Computed values

CaSb2 (calcium diantimonide) (space group Cmcm), (100) surface, 6.8-Å-thick slab by DFT-r2SCAN (remark: doubtful: it includes the strain energy of another functional's geometry) -> surface energy σ 0.76 J m-2
LiBeAs (100) surface (space group P4/nmm), 11.2-Å-thick slab by MACE-MPA-0 (machine-learned potential) -> surface energy σ 0.63 J m-2
CdSb-type zinc monoantimonide (001) surface, 12.3-Å-thick slab by DFT-PBE -> surface energy σ 0.26 J m-2
1T-platinum ditelluride (11-20) surface, 6.1-Å-thick slab by PET-MAD-S 1.6 (machine-learned potential) -> surface energy σ 0.73 J m-2